| compound | space group | functional | result |
|---|---|---|---|
| HfPt2SSe5 | P3m1 | rVV10 | atomic volume 22.8 Å3/atom |
| TiAgZnCd | P4mm | r2SCAN | bulk resistivity at room temperature 19.5 μΩ cm |